Calculated properties

r²SCAN predicts that an O atom (bonded to 2 In, 1 Ga and 1 Zn; to 2 Ga and 1 Zn without the defect; 2.53 Å from the defect) at interstitial H (charge -1; as H on metal; nearest metals Ga at 1.6 Å, Zn at 1.8 Å, Ga at 3.1 Å, In at 3.2 Å and Ga at 3.3 Å) in a-In–Ga–Zn–O with cation ratio In:Ga:Zn = 1:3:2 (remark: not checked against measurements; a learned potential made the glass; usually not the lowest form at this charge; without the cell's charged background, about 0.2 eV higher per unit of positive charge; with the core hole its sign may differ) has an initial-state contribution to the O 1s binding energy shift from the average over O atoms in the defect-free film of -0.37 eV and an initial-state chemical shift of the O 1s XPS binding energy from the same atom's defect-free value of -0.51 eV.
ωB97M-V/SMD//B3LYP-D4 predicts that the aqueous cleavage of the Si-Si bond of SiF3-SiH3 (a cluster model of silicon) by NH2O⁻ (3 further explicit waters, etchant at 1 mol/L, associative path) (remark: this method missed its lab check) has an in vacuo electronic energy contribution to the free energy of activation at 25 °C of 83.5 kJ mol⁻¹, an implicit solvation contribution to the free energy barrier at 25 °C of -39.0 kJ mol⁻¹, a zero-point correction to the Gibbs free energy barrier at 25 °C of -4.6 kJ mol⁻¹, a thermal enthalpy term ΔH‡_therm of the Gibbs energy of activation at 25 °C of -2.7 kJ mol⁻¹ and an entropy term (-TΔS) of the free energy barrier at 25 °C of 6.9 kJ mol⁻¹.
HSE gives an N vacancy near the interface of Al2O3 on GaN(0001) (0.9 Å into the GaN from interface 2, the N face, (000-1), of GaN against Al2O3) (remark: one site in one model; a metastable level; this method missed its lab check) a (+2/+1) charge transition level above the VBM of GaN of 0.33 eV.
r²SCAN predicts that an O atom (bonded to 2 In and 1 Ga; 3.44 Å from the defect) at interstitial H (charge +1; as a hydroxyl; nearest metals Ga at 2.3 Å, In at 2.5 Å, In at 2.5 Å, Ga at 2.6 Å and Ga at 2.8 Å) in amorphous In-Ga-Zn oxide (In:Ga:Zn = 1:4:1) (remark: not checked against measurements; a learned potential made the glass; without the cell's charged background, about 0.2 eV higher per unit of positive charge; with the core hole its sign may differ) has an initial-state contribution to the O 1s binding energy shift from the average over O atoms in the defect-free film of -0.05 eV and an initial-state chemical shift of the O 1s XPS binding energy from the same atom's defect-free value of 0.04 eV.
HSE06-D3(BJ)//r2SCAN+rVV10 predicts that the etch step *Ga + *OH + HF(g) + NH3(g) → *Ga-F + H2O(g) + NH3(g) (HF turning OH into H2O, with NH3 as the proton's relay) on hydroxylated β-Ga2O3(010), with 5.8 terminal OH and 5.8 bridging OH per nm² (1.37 nm² cell) has a calculated thin-slab energy gap before the reaction step, taking surface states into account of 4.62 eV, a slab HOMO energy vs. vacuum before the reaction step of -7.80 eV, a LUMO level of the slab before the etch step (E_vac = 0) of -3.18 eV, a calculated thin-slab band gap including surface states after the reaction step and removal of any gaseous product of 4.56 eV, an E_HOMO − E_vac of the slab (after the step, any gaseous product desorbed) of -8.12 eV and an E_LUMO of the reacted slab (E_vac = 0, any gas product removed) of -3.56 eV.
r²SCAN predicts that an Al interstitial in IrSi (iridium monosilicide) (space group Pnma, #62) has a q_Bader(Al) of 2.36 e, an Al magnetic moment of 0 μ_B, a relaxation volume ΔV_rel of 16.0 Å^3, a shortest aluminum-silicon distance of 2.32 Å and a shortest aluminum-iridium distance of 2.45 Å.
harmonic transition-state theory on optB88-vdW//rev-vdW-DF2 gives the reaction Ni(iPr-amd)2* → Ni(iPr-amd)* + iPr-amd* on Al/Ni-terminated NiAl(110) precovered with 8.5 H per nm² (1.64 nm² cell, iPr-amd: N,N'-diisopropylacetamidinate) (remark: the same calculation in rev-vdW-DF2 missed its lab check on clean surfaces' barriers; the barrier may be far too high, as the path may not begin at the reactant's lowest pose; the surface itself rearranges; DFT didn't follow the whole path; may be too fast, as any rise to the separated fragments isn't counted) a base-10 logarithm of the forward reaction rate constant in s⁻¹ at 200 °C of 6.7, a base-10 logarithm of the forward reaction rate constant in s⁻¹ at 300 °C of 7.7 and a base-10 logarithm of the forward reaction rate constant in s⁻¹ at 400 °C of 8.4.
r2SCAN molecular dynamics gives the recoil ejection of H from the surface of Si(110), with one H on each top Si atom, then modified (added HCl: 3.2 per nm²) (kick along the outward normal to the H atom, which has 1 H-Si bond to the surface and lies 0.97 Å below the highest atom, 1.25 nm² cell at 0 K, one trajectory after a recoil of 4.168 eV) a restoring force on H at 1.95 fs of 2.11 eV/Å, a restoring force on H at 4.18 fs of 3.00 eV/Å, a restoring force on H at 7.2 fs of 1.78 eV/Å, a restoring force on H at 11.71 fs of 0.61 eV/Å, a restoring force on H at 19.15 fs of 0.13 eV/Å and a restoring force on H at 29.19 fs of 0.04 eV/Å.
RPBE on rescaled r2SCAN geometries predicts that the H_i-N_i defect pair in Ru (ruthenium metal) (space group P63/mmc, #194) (96-site supercell, 5.06 Å apart, sharing no host neighbours, H beside 6 Ru, N beside 6 Ru) (remark: not checked against measurements) has a binding energy of the complex (positive if association is favoured) of -0.009 eV.
G0W0@ωB97X-D3(BJ)//ωB97X-D3(BJ) gives gaseous TiCl(OMe)2 (name: chlorodimethoxotitanium) (remark: not checked against measurements) a binding energy of the occupied level numbered 1 from the HOMO, degenerate sets counted once of 7.9 eV, a binding energy of the occupied level numbered 2 from the HOMO, degenerate sets counted once of 10.7 eV, a binding energy of the occupied level numbered 3 from the HOMO, degenerate sets counted once of 11.1 eV, a binding energy of the occupied level numbered 4 from the HOMO, degenerate sets counted once of 11.4 eV, a binding energy of the occupied level numbered 5 from the HOMO, degenerate sets counted once of 11.4 eV and a binding energy of the occupied level numbered 6 from the HOMO, degenerate sets counted once of 11.4 eV.
ωB97M-V/SMD//B3LYP-D4 gives NH3-promoted hydrolytic cleavage of the Si–N bond of Si(OSiH3)2(NH2)-NHSiH3 (a cluster representing silicon oxynitride) in water (3 further explicit waters, etchant at 1 mol/L, associative path) (remark: this method missed its lab check; probably overstates the barrier, as another protonated group would leave first; ωB97M-V's Si-N barriers are far below those from measured etch rates) an in vacuo electronic energy contribution to the free energy of activation at 25 °C of 96.1 kJ mol⁻¹, an implicit solvation contribution to the free energy barrier at 25 °C of -26.3 kJ mol⁻¹, a zero-point correction to the Gibbs free energy barrier at 25 °C of -14.8 kJ mol⁻¹, a thermal enthalpy term ΔH‡_therm of the Gibbs energy of activation at 25 °C of 1.2 kJ mol⁻¹ and an entropy term (-TΔS) of the free energy barrier at 25 °C of -5.3 kJ mol⁻¹.
r2SCAN+rVV10//rev-vdW-DF2 predicts that Al(CH3)2Cl* → Al(CH3)2* + Cl* on Al/Co-terminated CoAl(110) with 6.6 preadsorbed CO per nm² (0.91 nm² cell) (remark: the same calculation in rev-vdW-DF2 missed its lab check on clean surfaces' barriers; the slab's lower magnetic state isn't used; it binds differently on the clean surface; the clean surface's value is doubtful) has an ETS(covered) − ETS(clean), both relative to the gas phase of 1.10 eV.